DFT results

With r²SCAN, we obtain for orthorhombic N2ScZr (space group Pmmn, no. 59) (superlattice with 2/2 periodicity) a density of electronic states g(E) within roughly 0.4 eV on either side of the Fermi level of 0.215 states/eV per atom, a Hill shear modulus of 178.3 GPa, a Young's modulus E in the Hill approximation of 428.1 GPa, a VRH Poisson's ratio of 0.200, a longitudinal sound velocity vl (polycrystalline) of 9.038 km/s and a polycrystalline transverse sound velocity of 5.532 km/s.

Calculations on cubic Au3CuSc4 (space group Im-3m, no. 229) with r²SCAN yield a density of electronic states g(E) within roughly 0.4 eV on either side of the Fermi level of 0.666 states/eV per atom.

Calculations on tetragonal AgAl (space group P4/mmm, no. 123) with GGA-PBEsol yield a density of electronic states g(E) within roughly 0.4 eV on either side of the Fermi level of 0.360 states/eV per atom, a maximum zone-centre phonon frequency ω_max of the modelled cell of 268.8 cm⁻¹ and a mixing energy relative to Al and Ag in the Fm-3m structure of -38.00 meV per atom.

Calculations on hexagonal elemental bismuth (space group P6_3/mmc, no. 194) with GGA-PBEsol yield a density of electronic states g(E) within roughly 0.4 eV on either side of the Fermi level of 0.620 states/eV per atom, a maximum zone-centre phonon frequency ω_max of the modelled cell of 62.90 cm⁻¹ and a total energy with respect to the R-3m structure of 89.62 meV per atom.

Calculations on cubic Rb3W (space group Fm-3m, no. 225) with GGA-PBEsol (remark: doubtful) yield a density of electronic states g(E) within roughly 0.4 eV on either side of the Fermi level of 2.954 states/eV per atom.

Calculations on platinum with vdW-DF-cx (remark: doubtful) yield a density of electronic states g(E) within roughly 0.4 eV on either side of the Fermi level of 1.514 states/eV per atom.

With GGA-PBEsol, we obtain for trigonal BeCu3Zn2 (space group P-3m1, no. 164) a density of electronic states g(E) within roughly 0.4 eV on either side of the Fermi level of 0.248 states/eV per atom, a maximum zone-centre phonon frequency ω_max of the modelled cell of 337.8 cm⁻¹ and a ΔE_mix vs. Pm-3m BeCu and Pm-3m ZnCu of 50.18 meV per atom.

Calculations on tetragonal ordered Al0.5In0.5 (space group P4/mmm, no. 123) with r²SCAN yield a density of electronic states g(E) within roughly 0.4 eV on either side of the Fermi level of 0.413 states/eV per atom.

Calculations on rhombohedral B6VZr2 (space group R-3m, no. 166) with GGA-PBE yield a density of electronic states g(E) within roughly 0.4 eV on either side of the Fermi level of 0.277 states/eV per atom and a ΔE_mix vs. P6/mmm ZrB2 and P6/mmm VB2 of 79.26 meV per atom.

Calculations on columbium with BLYP yield a density of electronic states g(E) within roughly 0.4 eV on either side of the Fermi level of 1.447 states/eV per atom.

With LAK, we obtain for cubic ordered Hf0.75Ti0.25 (space group Pm-3m, no. 221) a density of electronic states g(E) within roughly 0.4 eV on either side of the Fermi level of 1.357 states/eV per atom and a mixing energy relative to Hf and Ti in the Fm-3m structure of 25.89 meV per atom.

Calculations on NaCl-type scandium monoselenide with GGA-PBE yield a density of electronic states g(E) within roughly 0.4 eV on either side of the Fermi level of 0.630 states/eV per atom.

With WC, we obtain for trigonal Mg2TlY3 (space group P-3m1, no. 164) a density of electronic states g(E) within roughly 0.4 eV on either side of the Fermi level of 0.873 states/eV per atom and a ΔE_mix vs. Pm-3m YTl and Pm-3m YMg of -32.51 meV per atom.

With GGA-PBEsol, we obtain for rocksalt lanthanum monotelluride a density of electronic states g(E) within roughly 0.4 eV on either side of the Fermi level of 0.635 states/eV per atom.

With GGA-PBEsol, we obtain for rhombohedral B6HfZr2 (space group R-3m, no. 166) a density of electronic states g(E) within roughly 0.4 eV on either side of the Fermi level of 0.091 states/eV per atom, a Hill shear modulus of 244.9 GPa, a Young's modulus E in the Hill approximation of 556.8 GPa, a maximum zone-centre phonon frequency ω_max of the modelled cell of 796.2 cm⁻¹, a ΔE_mix vs. P6/mmm HfB2 and P6/mmm ZrB2 of 0.582 meV per atom and a VRH Poisson's ratio of 0.137.

With LDA, we obtain for cubic InW3 (space group Fm-3m, no. 225) a density of electronic states g(E) within roughly 0.4 eV on either side of the Fermi level of 0.833 states/eV per atom.